a free-standing (100) film of 4 cation layers cut from tetragonal (P42/nmc) HfO2, indexed on a 3.6 × 3.6 × 5.2 Å cell, bare / r²SCAN+rVV10 (remark: not checked against measurements; the film left that phase as it relaxed, and what it became depends on the search) / ⟨q$_{Bader}$⟩ of cations in cation layer 1 (surface layer = 1, average of both faces): 2.60 e / ⟨q$_{Bader}$⟩ of cations in cation layer 2 (surface layer = 1, average of both faces): 2.62 e
polar o-phase (Pca21) Hf$_{0.5}$Zr$_{0.5}$O$_2$ (010) film with 6 layers of metal ions and vacuum on both sides, polar axis: c, ordering: alternate Hf and Zr planes, adsorbates: none / r²SCAN+rVV10 (remark: not checked against measurements) / ⟨q$_{Bader}$⟩ of cations in cation layer 1 (surface layer = 1, average of both faces): 2.58 e / ⟨q$_{Bader}$⟩ of cations in cation layer 2 (surface layer = 1, average of both faces): 2.66 e / ⟨q$_{Bader}$⟩ of cations in cation layer 3 (surface layer = 1, average of both faces): 2.67 e